First-principles data

InGa3BAs5 (#160), P = 8 GPa by r2SCAN meta-GGA -> cell volume per atom 20.2 Å³ per atom
CN (#58), P = 16 GPa by DFT-LDA -> cell volume per atom 5.9 Å³ per atom
BeZnSi2As4 (#82) by MACE-MPA-0 (machine-learned potential) -> cell volume per atom 20.9 Å³ per atom
Cs2SnBr4I2 (#139) by HSE06 hybrid DFT -> cell volume per atom 41.6 Å³ per atom